Simulation summary

HBr adsorbed on Ge(100)-(2×1), with one OH and one H on each dimer, and every OH on the same side of the row, coverage 0.78 per nm², reacted: split into Br (unbound) and H (on O), 1 Br-H bond opened by RPBE-D3//r²SCAN+rVV10 (remark: not checked against measurements; other products may be lower) -> E_ads for reactive adsorption from the gas phase (negative if exothermic) -0.81 eV